Computed values

formula & space group & case & functional & calculated smallest direct gap [eV] \\
\hline
BaCa2GaO4F & I4/mcm & on the lattice of BaSr2GaO4F & DD-PBE0 & 6.198 \\
Sc$_{2}$Ti$_{2}$O$_{7}$ & Fd$\bar{3}$m, no. 227 & - & HSE12s & 4.415 \\